{"formula": "Se2Ti", "sg": "#60", "case": "-2.4% biaxial strain parallel to (001)", "xc": "rMS-RPBEl", "strain energy E_s [meV atom⁻¹]": 9.357, "average in-plane stress (σ_xx + σ_yy)/2 (tensile > 0) [GPa]": -2.679}
{"formula": "Hf2PtV3", "sg": "#166", "case": "uniaxial strain ε = -1.5% along [0001]", "xc": "PET-OMAD-S (machine-learned potential)", "strain energy E_s [meV atom⁻¹]": 2.233, "uniaxial normal stress (compression negative) [GPa]": -2.984}